Simulation summary

Task: estimate the r²SCAN+D3(BJ) result for GaCl [C2/m].
Answer: a 8.717 Å, b 4.599 Å, cell parameter along the c axis 5.991 Å, theoretical density 3.236 g/cm³, average nearest-neighbor distance ⟨d_NN⟩ 2.401 Å and conventional unit cell angle β 116.0 °

Q: What does DFT (PBEsol) give for the Co_Rh defect in Rh2CaBa3O9 [P-3m1] (1 in 4)?
A: The a is 5.720 Å, the cell parameter along the c axis is 7.079 Å, the average distance from the dopant site to its 6 nearest neighbors is 1.891 Å and the change in average atomic volume is -1.707 %.

Task: estimate the DFT (r2SCAN) result for Hf3CN2 [P4/mmm].
Answer: a 3.226 Å and cell parameter along the c axis 13.71 Å

Task: estimate the DFT (r2SCAN) result for the Ag_Pt defect in Ni4PtCo2Fe [P4/mmm] (1 in 4).
Answer: a 5.050 Å, cell parameter along the c axis 3.614 Å, average distance from the dopant site to its 12 nearest neighbors 2.575 Å and change in average atomic volume 0.158 %

Q: What does DFT (PBEsol) give for Mn2FeS4 [Cm]?
A: The a is 11.65 Å, the b is 6.791 Å and the cell parameter along the c axis is 6.739 Å.

Task: estimate the r²SCAN+D3(BJ) result for Al substituting for Sn in HfSnS4 [P-3m1] (16.7% Al).
Answer: a 3.632 Å, cell parameter along the c axis 22.98 Å, average distance from the dopant site to its 6 nearest neighbors 2.437 Å and change in average atomic volume -3.078 %

Q: What does DFT (r2SCAN) give for BiSnAuNi [P3m1]?
A: The a is 4.234 Å, the cell parameter along the c axis is 5.420 Å, the theoretical density is 11.51 g/cm³, the average nearest-neighbor distance ⟨d_NN⟩ is 2.663 Å and the min. internuclear distance is 2.628 Å.

Q: What does DFT (r2SCAN) give for the Br_S defect (next to 2 Sn and 1 Ti) in Sn3TiS8 [R-3m] (1 in 16)?
A: The a is 7.404 Å, the cell parameter along the c axis is 17.77 Å, the average distance from the dopant site to its 3 nearest neighbors is 2.853 Å and the change in average atomic volume is 1.962 %.

Task: estimate the DFT (PBEsol) result for hexagonal FeGe.
Answer: a 4.898 Å, cell parameter along the c axis 3.979 Å, theoretical density 7.741 g/cm³, average nearest-neighbor distance ⟨d_NN⟩ 2.442 Å and min. internuclear distance 2.441 Å
In the lab, FeGe (P6/mmm) shows a = 5.003 Å (hexagonal, X-ray diffraction).

Task: estimate the DFT (r2SCAN) result for the As_Te defect in Ga2S2Te [I41md] (1 in 6).
Answer: a 7.102 Å, cell parameter along the c axis 10.26 Å, average distance from the dopant site to its 2 nearest neighbors 2.444 Å and change in average atomic volume -0.771 %

Task: estimate the hybrid DFT (HSE06) result for the As_N defect in H3GaNF3 [C2] (1 in 6).
Answer: a 5.468 Å, b 10.49 Å, cell parameter along the c axis 5.487 Å, average distance from the dopant site to its 3 nearest neighbors 1.480 Å and change in average atomic volume 6.014 %

Q: What does DFT (PBEsol) give for a (110)-cut slab of SnAs (about 12 Å thick)?
A: The a is 4.042 Å, the b is 5.716 Å, the average nearest-neighbor distance ⟨d_NN⟩ is 2.746 Å and the separation of the outermost nuclei along the surface normal is 10.06 Å.

Q: What does DFT (r2SCAN) give for AlHgAg2Sc4 [C2/m]?
A: The a is 8.406 Å, the b is 4.853 Å, the cell parameter along the c axis is 8.431 Å, the theoretical density is 6.380 g/cm³, the average nearest-neighbor distance ⟨d_NN⟩ is 2.916 Å and the mean bond length at the Ag site for 14-fold coordination is 3.174 Å.

Q: What does DFT (r2SCAN) give for Ca2NI [P63/mmc]?
A: The a is 3.805 Å and the cell parameter along the c axis is 14.51 Å.

Q: What does DFT (r2SCAN) give for the Pt_Ru defect in CoRuVSi3 [R3m] (1 in 4)?
A: The a is 3.856 Å, the cell parameter along the c axis is 19.66 Å, the average distance from the dopant site to its 8 nearest neighbors is 2.487 Å and the change in average atomic volume is 0.730 %.

Task: estimate the DFT (r2SCAN) result for Sn substituting for Pb in MgPbF6 [R-3] (1 in 4).
Answer: a 5.184 Å, cell parameter along the c axis 14.07 Å, average distance from the dopant site to its 6 nearest neighbors 1.976 Å and change in average atomic volume -0.682 %

Task: estimate the DFT (r2SCAN) result for the Zr_Sc defect in Sc2Se [P63/mmc] (1 in 16).
Answer: a 3.582 Å, cell parameter along the c axis 12.29 Å, average distance from the dopant site to its 3 nearest neighbors 2.782 Å and change in average atomic volume -0.511 %

Q: What does DFT (r2SCAN) give for the Sb_S defect in Co2Na5S4Br [Imm2] (1 in 12)?
A: The a is 9.143 Å, the b is 9.197 Å, the cell parameter along the c axis is 6.271 Å, the average distance from the dopant site to its 2 nearest neighbors is 2.516 Å and the change in average atomic volume is 2.798 %.

Q: What does DFT (r2SCAN) give for GaAgS2 [I4/mcm]?
A: The a is 7.258 Å, the cell parameter along the c axis is 6.110 Å, the theoretical density is 4.989 g/cm³, the average nearest-neighbor distance ⟨d_NN⟩ is 2.398 Å and the mean bond length at the Ag site for 6-fold coordination is 2.821 Å.
Experiment gives GaAgS2 (I-42d) a density of 4.702 g/cm³ (298 K).

Task: estimate the DFT (PBEsol) result for SnPd6Te2 [P-62m].
Answer: a 7.476 Å, cell parameter along the c axis 3.191 Å, theoretical density 10.88 g/cm³, average nearest-neighbor distance ⟨d_NN⟩ 2.691 Å and min. internuclear distance 2.652 Å
Measurements on SnPd6Te2 (kojonenite, I4/mmm) find a density of 10.07 g/cm³ (calculated from X-ray cell).

Q: What does r²SCAN+D3(BJ) give for ordered TiPtS1.5Se2.5 [Pm]?
A: The a is 6.187 Å, the b is 3.574 Å and the cell parameter along the c axis is 11.31 Å.

Task: estimate the DFT (r2SCAN) result for the Fe_Zn defect in Zn4Zr3Se [I4/mcm] (1 in 16).
Answer: a 7.366 Å, cell parameter along the c axis 10.33 Å, average distance from the dopant site to its 3 nearest neighbors 2.535 Å and change in average atomic volume -0.269 %

Q: What does DFT (r2SCAN) give for the Cd_V defect in CV2 [P-3m1] (1 in 18)?
A: The a is 2.899 Å, the cell parameter along the c axis is 4.548 Å, the average distance from the dopant site to its 3 nearest neighbors is 2.289 Å and the change in average atomic volume is 2.640 %.

Q: What does DFT (r2SCAN) give for the Cl_C defect (site 5 of 7) in Nb3TaTi3C7 [R3m] (3.57% Cl)?
A: The a is 3.142 Å, the cell parameter along the c axis is 53.87 Å, the average distance from the dopant site to its 6 nearest neighbors is 2.451 Å and the change in average atomic volume is 1.764 %.